Task: estimate the PBEsol result for the (10-11) surface plane of BaFe2H6 in P6/mmm (9.2 Å thick film).
Answer: workfunction 3.58 eV